{"formula": "gas-phase reaction Ir(EtCp)(CO)2 → Ir(EtCp)(CO) + CO", "xc": "a collision-limit estimate on ωB97M-V//PBE0-D3(BJ) with Lindemann falloff", "remark": "not checked against measurements; a ground state's spin is unsure; the products need a change of spin", "log10 of the upper-bound rate coefficient in s⁻¹ (300 °C, 100 Pa N₂ buffer gas)": -5.8}
{"formula": "gas-phase reaction NiCp(NO) → NiCp + NO", "xc": "a collision-limit estimate on ωB97M-V//PBE0-D3(BJ) with Lindemann falloff", "remark": "not checked against measurements; spin-contaminated", "log10 of the upper-bound rate coefficient in s⁻¹ (300 °C, 100 Pa N₂ buffer gas)": -1.3}
{"formula": "gas-phase reaction Sc(Me-amd)Cp2 → Sc(CH3NC(CH3)NCH2)Cp2 + H", "case": "Me-amd: N,N'-dimethylacetamidinate", "xc": "a collision-limit estimate on PBE0-D3(BJ) with Lindemann falloff", "remark": "not checked against measurements", "log10 of the upper-bound rate coefficient in s⁻¹ (300 °C, 100 Pa N₂ buffer gas)": -14.6}
{"formula": "gas-phase reaction Ti(N(CH3)2)2Cl2 → Ti(N(CH3)2)2Cl + Cl", "xc": "a collision-limit estimate on PBE0-D3(BJ) with Lindemann falloff", "remark": "not checked against measurements", "log10 of the upper-bound rate coefficient in s⁻¹ (300 °C, 100 Pa N₂ buffer gas)": -22.5}
{"formula": "gas-phase reaction Ti(CH3)Cl3 → Ti(CH3)Cl2 + Cl", "xc": "a collision-limit estimate on ωB97M-V//PBE0-D3(BJ) with Lindemann falloff", "remark": "not checked against measurements", "log10 of the upper-bound rate coefficient in s⁻¹ (300 °C, 100 Pa N₂ buffer gas)": -18.3}
{"formula": "the gas-phase reaction Ru(CH2CHCH2)2(cod) → Ru(CH2CHCH2)2 + cod", "case": "cod: 1,5-cyclooctadiene", "xc": "a collision-limit estimate on ωB97M(2)//PBE0-D3(BJ) with Lindemann falloff", "remark": "not checked against measurements; far from the other functionals; a ground state's spin is unsure", "log10 of the upper-bound rate coefficient in s⁻¹ (300 °C, 100 Pa N₂ buffer gas)": -3.5}
{"formula": "gas-phase reaction HfCl3 → HfCl2 + Cl", "xc": "a collision-limit estimate on PBE0-D3(BJ) with Lindemann falloff", "remark": "not checked against measurements", "log10 of the upper-bound rate coefficient in s⁻¹ (300 °C, 100 Pa N₂ buffer gas)": -31.9}
{"formula": "gas-phase reaction SiI2 → SiI + I", "xc": "a collision-limit estimate on ωB97M(2)//PBE0-D3(BJ) with Lindemann falloff", "remark": "not checked against measurements", "log10 of the upper-bound rate coefficient in s⁻¹ (300 °C, 100 Pa N₂ buffer gas)": -15.0}
{"formula": "the gas-phase reaction Al(MeCp)(CH3)2 → Al(CH3)2 + MeCp", "xc": "a collision-limit estimate on CCSD(T)//PBE0-D3(BJ) with Lindemann falloff", "remark": "not checked against measurements", "log10 of the upper-bound rate coefficient in s⁻¹ (300 °C, 100 Pa N₂ buffer gas)": -10.1}
{"formula": "the gas-phase reaction CH3C(CH2)OH → CH2C(CH2)OH + H", "xc": "a collision-limit estimate on CCSD(T)//PBE0-D3(BJ) with Lindemann falloff", "remark": "not checked against measurements", "log10 of the upper-bound rate coefficient in s⁻¹ (300 °C, 100 Pa N₂ buffer gas)": -17.6}
{"formula": "gas-phase reaction Al(CH3CH(CH2)CH3)2F → Al(CH3CH(CH2)CH3)(CH3CHCH2)F + CH3", "xc": "a collision-limit estimate on PBE0-D3(BJ) with Lindemann falloff", "remark": "not checked against measurements", "log10 of the upper-bound rate coefficient in s⁻¹ (300 °C, 100 Pa N₂ buffer gas)": -9.3}
{"formula": "gas-phase reaction CH3CCN(CH3)CH3 → CH3N(CH3)CCCH2 + H", "xc": "a collision-limit estimate on CCSD(T)//PBE0-D3(BJ) with Lindemann falloff", "remark": "not checked against measurements", "log10 of the upper-bound rate coefficient in s⁻¹ (300 °C, 100 Pa N₂ buffer gas)": -16.7}
{"formula": "gas-phase reaction cyclo[C(CH3)(SiH3)CHCHCHCH] → cyclo[C(SiH3)CHCHCHCH] + CH3", "xc": "a collision-limit estimate on ωB97M(2)//PBE0-D3(BJ) with Lindemann falloff", "remark": "not checked against measurements", "log10 of the upper-bound rate coefficient in s⁻¹ (300 °C, 100 Pa N₂ buffer gas)": -8.6}
{"formula": "the gas-phase reaction Si(CH3)3(OH) → Si(CH3)2(OH) + CH3", "xc": "a collision-limit estimate on ωB97M(2)//PBE0-D3(BJ) with Lindemann falloff", "remark": "not checked against measurements", "log10 of the upper-bound rate coefficient in s⁻¹ (300 °C, 100 Pa N₂ buffer gas)": -17.4}
{"formula": "gas-phase reaction Ru(EtCp)(dmpd) → Ru(EtCp) + dmpd", "case": "dmpd: 2,4-dimethylpentadienyl", "xc": "a collision-limit estimate on PBE0-D3(BJ) with Lindemann falloff", "remark": "not checked against measurements", "log10 of the upper-bound rate coefficient in s⁻¹ (300 °C, 100 Pa N₂ buffer gas)": -23.6}
{"formula": "the gas-phase reaction CH2CHCHCHCCH → CH2CCHCHCCH + H", "xc": "a collision-limit estimate on r2SCAN-D4//PBE0-D3(BJ) with Lindemann falloff", "remark": "not checked against measurements", "log10 of the upper-bound rate coefficient in s⁻¹ (300 °C, 100 Pa N₂ buffer gas)": -16.7}